DFT results

Formula	Space group	System	Theory	Remark	Result	experiment
monoclinic Pb4SSeTe2	P2/m	neutral S antisite on the Te site (site 2 of 2), supercell of 32 atoms	HSE06	-	computed maximum bandgap in the neighbourhood of the Fermi energy 1.004 eV; computed E<sub>LUMO</sub> − E<sub>HOMO</sub> 1.004 eV	-
SrYIr4	F-43m	neutral Y-on-Ir antisite, 24-atom cell	HSE06	-	near-Fermi-level density of states (DOS, window half-width ≈ 0.4 eV) 0.508 states/eV per atom	-
Ta<sub>2</sub>AlLuO<sub>8</sub>	P2	-	HSE06	doubtful: it includes the strain energy of another functional's geometry	ΔE<sub>mix</sub> vs. P2/c LuTaO<sub>4</sub> and P2/c AlTaO<sub>4</sub> 56.45 meV atom⁻¹	-
HfCo<sub>2</sub>Si<sub>2</sub>	I4/mmm	Ge<sub>Co</sub>, substitution level 1/10	BLYP	-	near-Fermi-level density of states (DOS, window half-width ≈ 0.4 eV) 0.562 states/eV per atom	-
PbSr<sub>4</sub>O<sub>5</sub>	I4	neutral Pb<sub>Sr</sub>, vs. pure elements, 30 atoms/cell	r2SCAN+rVV10	doubtful: it includes the strain energy of another functional's geometry	E<sub>form</sub> 3.83 eV	-
CuCo<sub>2</sub>Hf<sub>3</sub>	P4/mmm	-	r2SCAN	-	unit cell dimension a 3.160 angstrom; c-axis lattice parameter 9.476 angstrom; D<sub>calc</sub> 12.58 g/cm3; mean nearest-neighbour distance 2.724 angstrom; minimum interatomic distance 2.710 angstrom	-
Pt<sub>4</sub>BaB<sub>4</sub>	I4/m	Al<sub>B</sub>, substitution level 1/12	HSE06	-	near-Fermi-level density of states (DOS, window half-width ≈ 0.4 eV) 0.196 states/eV per atom	-
Ti3RuZn2	-	(101) film, about 9 Å thick ({310} on the underlying cubic axes)	BEEF-vdW	-	near-Fermi-level density of states (DOS, window half-width ≈ 0.2 eV) 0.905 states/eV per atom	-
Ga<sub>4</sub>ZnIr<sub>3</sub>Ca<sub>2</sub>	P-4m2	neutral Ga<sub>Ir</sub> (4-fold site), vs. pure elements, 30 atoms/cell	r2SCAN	-	E<sub>form</sub> 0.29 eV	-
Ta3VMn4Co8	Pm-3m	-	r2SCAN	-	near-Fermi-level density of states (DOS, window half-width ≈ 0.4 eV) 0.460 states/eV per atom; spin polarization near E<sub>F</sub> 74.51 %; maximum site-projected spin moment 3.640 μ_B; ΔE<sub>mix</sub> vs. Fm-3m TaMnCo<sub>2</sub> and Fm-3m VMnCo<sub>2</sub> 3.601 meV atom⁻¹	-
Pb3O4	P21/c	-	HSE06	-	computed band gap 3.00 eV	Pb3O4 (red lead, P42/mbc): band gap = 2.14 eV
V<sub>5</sub>Ta<sub>5</sub>Ge<sub>6</sub>	Amm2	-	HSE12s	-	near-Fermi-level density of states (DOS, window half-width ≈ 0.4 eV) 0.411 states/eV per atom	-
Mo<sub>2</sub>W<sub>2</sub>Ta<sub>3</sub>(010)	P-1	film 6.0 angstroms in thickness	PBEsol	doubtful: a label or description may not fit the structure that was computed	WF 4.46 eV	-
ScI<sub>3</sub> (scandium triiodide)	-	Ti<sub>Sc</sub> in a sheet, substitution level 1/8	HSE06	-	electron affinity χ 4.14 eV	-
Au<sub>2</sub>KAsO<sub>4</sub>	I-42m	-	PBEsol	-	near-Fermi-level density of states (DOS, window half-width ≈ 0.4 eV) 0.228 states/eV per atom	-
HfTaTi2Se8	Cm	neutral Se vacancy (site 4 of 8), 36-atom cell, from the pure elements	HSE06+D3(BJ)	doubtful: it includes the strain energy of another functional's geometry	E<sub>form</sub> 2.85 eV	-
AlAu<sub>6</sub>Pd<sub>2</sub>	-	(100)-cut slab, ~14 Å thick, indexed on the ordered crystal's axes	PBEsol	-	unit cell dimension a 2.909 angstrom; lattice constant b 7.083 angstrom; mean nearest-neighbour distance 2.664 angstrom; distance between the outermost atomic planes 12.78 angstrom	-
MgSc2Ni	P4/mmm	(110) surface, 6.8 Å film	r2SCAN	-	near-Fermi-level density of states (DOS, window half-width ≈ 0.2 eV) 0.855 states/eV per atom	-
AlMo(100)	P4/nmm	film 9.6 angstroms in thickness	r2SCAN	-	mean nearest-neighbour distance 2.607 angstrom; distance between the top and bottom atomic planes of the slab 8.111 angstrom; minimum interatomic distance 2.474 angstrom	-
In<sub>6</sub>Ir<sub>4</sub>Ba(100)	I-42m	film 10.5 angstroms in thickness	r2SCAN+SOC	-	near-Fermi-level density of states (DOS, window half-width ≈ 0.2 eV) 0.600 states/eV per atom	-
Nb<sub>4</sub>TaCN<sub>4</sub>	I4mm	-	SevenNet-l3i5 (machine-learned potential)	-	lowest zone-center optical phonon frequency (negative if imaginary) 64.21 cm⁻¹	-
AuSrSbSe<sub>3</sub>	P2<sub>1</sub>/m	neutral Vac<sub>Sb</sub>, vs. pure elements, 24 atoms/cell	SOGGA	-	E<sub>form</sub> 2.49 eV	-
LaTe<sub>2</sub>S	-	neutral Vac<sub>Te</sub> in a sheet, supercell size: 32 atoms	r2SCAN	-	near-Fermi-level density of states (DOS, window half-width ≈ 0.4 eV) 0.156 states/eV per atom	-
Al<sub>3</sub>Ga<sub>4</sub>As<sub>7</sub>	Imm2	Si<sub>As</sub> (site 4 of 7), substitution level 1/14	r2SCAN	-	unit cell dimension a 3.998 angstrom; lattice constant b 3.999 angstrom; c-axis lattice parameter 39.89 angstrom; doped-site bond distance d<sub>avg</sub>, averaged over the 4 nearest neighbours 2.405 angstrom; per-atom volume change ΔV/V<sub>0</sub> -0.144 %	-
CdZnPd<sub>2</sub>Ni<sub>2</sub>Sc<sub>2</sub>	P-4m2	-	SG4	-	near-Fermi-level density of states (DOS, window half-width ≈ 0.4 eV) 0.626 states/eV per atom	-
Cd<sub>3</sub>Mg<sub>2</sub>S<sub>4</sub>Se	Imm2	Te<sub>S</sub> (site 2 of 4), substitution level 1/20	HSE06	-	substitutional energy 0.64 eV	-
Al<sub>4</sub>Ir<sub>5</sub>Mo	P4/mmm	neutral Al<sub>Mo</sub>, supercell size: 40 atoms	HSE03	-	near-Fermi-level density of states (DOS, window half-width ≈ 0.4 eV) 0.208 states/eV per atom	-
Ti4Ru5Sn	P4/mmm	(110) surface, 4.3 Å film	PBEsol	-	near-Fermi-level density of states (DOS, window half-width ≈ 0.2 eV) 0.994 states/eV per atom	-
GaPt<sub>2</sub>SrGe(100)	P4/nmm	film 4.3 angstroms in thickness	HSE06	doubtful: it includes the strain energy of another functional's geometry	E<sub>surf</sub> 0.86 J m⁻²	-
Pb<sub>5</sub>SSe<sub>2</sub>Te<sub>2</sub>	C2/m	neutral Vac<sub>Te</sub>, supercell size: 30 atoms	HSE06	-	computed maximum bandgap in the neighbourhood of the Fermi energy 0.489 eV; computed E<sub>LUMO</sub> − E<sub>HOMO</sub> 0.375 eV	-
MoCo3Ni4	I4/mmm	-	PBEsol	-	polycrystalline shear wave velocity 3.442 km/s; Debye temperature (elastic) 516.2 K	-
ZrMgK<sub>2</sub>Se<sub>3</sub>S	Pm	-	r2SCAN	-	Debye temperature (elastic) 298.9 K	-